Task: estimate the DFT-PBE result for TiSiC2 (P3m1).
Answer: hole conductivity effective mass (directional harmonic mean) 0.686 m_0

Q: What does DFT-PBEsol give for AlTaO4 (Cmc2_1) (ε_biax = +0.75% in the (001) plane) (remark: doubtful)?
A: The hole conductivity effective mass (directional harmonic mean) is 1.175 m_0.

Task: estimate the DFT-PBEsol result for Pb2ZrTiO6 (P4mm) (ε_biax = +2.4% in the (001) plane).
Answer: hole conductivity effective mass (directional harmonic mean) 0.552 m_0

Q: What does mBJ give for Mg2Zn3S4Se (R3m)?
A: The hole conductivity effective mass (directional harmonic mean) is 0.568 m_0.

Task: estimate the DFT-PBEsol result for zircon-type ScPO4 (I4_1/amd) (ε_[110] = +1.5%, uniaxial) (remark: doubtful).
Answer: hole conductivity effective mass (directional harmonic mean) 2.515 m_0

Q: What does DFT-PBEsol give for SnAl2GeO6 (R3) (+2.4% biaxial strain in (0001), no Poisson relaxation) (remark: doubtful)?
A: The hole conductivity effective mass (directional harmonic mean) is 1.675 m_0.

Task: estimate the DFT-PBEsol result for Y2GeSiO7 (Cm).
Answer: hole conductivity effective mass (directional harmonic mean) 2.886 m_0

Task: estimate the DFT-PBE result for Sr2CaGa3Sn3H3 (R3).
Answer: hole conductivity effective mass (directional harmonic mean) 0.054 m_0

Q: What does DFT-PBE give for a 2D sheet of Hf2TiSnS8 (in-plane uniaxial ε = +1.5%, ⊥ shortest lattice translation, other dimensions kept constant)?
A: The hole conductivity effective mass (directional harmonic mean) is 0.331 m_0.

Task: estimate the DFT-PBEsol result for Mg2SiO4 (Fd-3m) (ε_[110] = -0.8%, uniaxial) (remark: doubtful).
Answer: hole conductivity effective mass (directional harmonic mean) 2.215 m_0

Q: What does DFT (LDA) give for MgCd2SSe2 (Imm2) (remark: doubtful)?
A: The hole conductivity effective mass (directional harmonic mean) is 0.274 m_0.

Task: estimate the MS2 result for Cu2InAlO4 (C2/m) (remark: doubtful).
Answer: hole conductivity effective mass (directional harmonic mean) 2.891 m_0